The reaction Si-N + HBr → Si-Br + H-N of one molecule with one Si-N bond in amorphous SiCN:H with a hydrogen content of 39 at.% (simulation cell Si₃₆N₂₂C₂₈H₅₄) (at a single typical bond 1.76 Å long, where the attacked Si has 1 Si–H, 1 Si–N and 2 Si–C bonds and the leaving N has 3 N–Si bonds, the reacting one at 106° and 117° to the others) was studied in r2SCAN+rVV10 (remark: not checked against measurements; the glass is a bond-switching model), where its energy of the molecule beside the bond before it reacts (relative to the free gas and the empty glass) equals 0.33 eV.
Within PBE0-D3(BJ) on r2SCAN+rVV10 geometries, the reaction Si-Si + NH3 → Si-NH2 + H-Si of one molecule with one Si-Si bond in amorphous Si₄₄O₆₆ (SiOₓ, x = 1.5) (at one 2.34 Å bond picked as typical, with the attacked Si bonded to 2 O and 2 Si, and the leaving Si to 4 Si at angles of 96°, 97° and 104° to the bond) (remark: not checked against measurements; the glass is a bond-switching model; other bonds change too) is found to have an energy of the molecule beside the bond before it reacts (relative to the free gas and the empty glass) of -0.66 eV.
Within r2SCAN on r2SCAN+rVV10 geometries, the reaction Si-CH3 + HF → Si-F + CH4 of one molecule with one Si-CH3 bond in porous organosilicate glass (SiCOH) with a CH3:Si ratio of 2:3 (Si₂₇C₁₈O₄₅H₅₄ model) (representative scissile bond of 1.83 Å, attacked Si center bearing 3 O and 1 C, departing C bearing 3 H and 1 Si, angled 110°, 110° and 112° from that bond) (remark: not checked against measurements; the glass is a bond-switching model) is found to have an energy of the molecule beside the bond before it reacts (relative to the free gas and the empty glass) of -0.35 eV.
Within rev-vdW-DF2 on r2SCAN+rVV10 geometries, the reaction Si-O + H2 → Si-H + H-O of one molecule with one Si-O bond in borophosphosilicate glass with three B and two P to 14 Si (modelled as Si28B6P4O75) (at one 1.61 Å bond picked for a low transition state, with the attacked Si bonded to 4 O, and the leaving O to 2 Si at an angle of 149° to the bond) (remark: not checked against measurements; the glass is a bond-switching model) is found to have an energy of the molecule beside the bond before it reacts (relative to the free gas and the empty glass) of 0.18 eV.
The reaction B-N + H2O → B-OH + H-N of one molecule with one B-N bond in amorphous SiBCN with 8 at.% H (Si₂₈B₂₄N₅₄C₈H₁₀ model) (site: one bond selected for low TS energy, length: 1.45 Å, attacked B neighbours: 3 N, leaving N neighbours: 1 H + 2 B, angles to the bond at N: 104°, 118°) was studied in r2SCAN on r2SCAN+rVV10 geometries (remark: not checked against measurements; the glass is a bond-switching model; other bonds change too; this glass's gap and easiest reactions may be those of defects), where its energy of the molecule beside the bond before it reacts (relative to the free gas and the empty glass) equals -0.86 eV.
The reaction Si-O + HCl → Si-Cl + H-O of one molecule with one Si-O bond in glassy Si₂N₂O (for one representative 1.6 Å Si–O bond, attacked Si coordinated by 3 O and 1 N, leaving O by 2 Si, Si–O–Si angle 145°) was studied in rev-vdW-DF2 on r2SCAN+rVV10 geometries (remark: not checked against measurements; a learned potential made the glass), where its energy of the molecule beside the bond before it reacts (relative to the free gas and the empty glass) equals 1.97 eV.
Within r2SCAN on r2SCAN+rVV10 geometries, the reaction P-O + H2O → P-OH + H-O of one molecule with one P-O bond in phosphosilicate glass (PSG) with P:Si = 1:8 (Si₃₂P₄O₇₄ model) (attack on P bonded to 4 O, cleaving one typical 1.59 Å bond to O that bridges 2 P at 133°) (remark: not checked against measurements; the glass is a bond-switching model) is found to have an energy of the molecule beside the bond before it reacts (relative to the free gas and the empty glass) of -0.38 eV.
The reaction Si-H + H2S → Si-SH + H2 of one molecule with one Si-H bond in hydrogenated amorphous silicon nitride (SiN:H) with 20% H (modelled as Si44N62H26) (at one 1.47 Å bond picked for a low transition state, with the attacked Si bonded to 1 H and 3 N, and the leaving H to 1 Si) was studied in r2SCAN+rVV10 (remark: not checked against measurements; the glass is a bond-switching model), where its energy of the molecule beside the bond before it reacts (relative to the free gas and the empty glass) equals -0.74 eV.
The reaction Si-CH3 + HCl → Si-Cl + CH4 of one molecule with one Si-CH3 bond in amorphous SiC:H dielectric whose H atomic fraction is 42% (represented by Si₄₀C₄₄H₆₀) (attack at Si in 4-fold C coordination, breaking a typical 1.89 Å bond to C, which has 3 H and 1 Si nearest neighbors and bond angles of 111°, 111° and 112° with that bond) was studied in rev-vdW-DF2 on r2SCAN+rVV10 geometries (remark: not checked against measurements; the glass is a bond-switching model), where its energy of the molecule beside the bond before it reacts (relative to the free gas and the empty glass) equals 0.77 eV.
Within PBE0-D3(BJ) on r2SCAN+rVV10 geometries, the reaction Si-C + H2O → Si-OH + H-C of one molecule with one Si-C bond in bridged organosilica glass (SiCOH) with 25% CH₂ and 75% O bridges (simulated as Si₃₂C₁₆O₄₈H₃₂) (representative scissile bond of 1.87 Å, attacked Si center bearing 2 O and 2 C, departing C bearing 2 H and 2 Si, angled 108°, 108° and 120° from that bond) (remark: not checked against measurements; the glass is a bond-switching model) is found to have an energy of the molecule beside the bond before it reacts (relative to the free gas and the empty glass) of -0.38 eV.
Within rev-vdW-DF2 on r2SCAN+rVV10 geometries, the reaction Si-O + H2 → Si-H + H-O of one molecule with one Si-O bond in amorphous carbon-doped silicon oxide (SiCOH) with a methyl/Si molar ratio of one third (represented by Si₃₀C₁₀O₅₅H₃₀) (attack on Si bonded to 4 O, cleaving one typical 1.61 Å bond to O that bridges 2 Si at 142°) (remark: not checked against measurements; the glass is a bond-switching model) is found to have an energy of the molecule beside the bond before it reacts (relative to the free gas and the empty glass) of -0.11 eV.
The reaction Si-N + HF → Si-F + H-N of one molecule with one Si-N bond in hydrogenated amorphous silicon carbonitride (SiCN:H) with 21% H (modelled as Si46N32C26H28) (at one 1.77 Å bond picked for a low transition state, with the attacked Si bonded to 1 H and 3 N, and the leaving N to 3 Si at angles of 113° and 116° to the bond) was studied in PBE0-D3(BJ) on r2SCAN+rVV10 geometries (remark: not checked against measurements; the glass is a bond-switching model; this glass's gap and easiest reactions may be those of defects), where its energy of the molecule beside the bond before it reacts (relative to the free gas and the empty glass) equals -0.44 eV.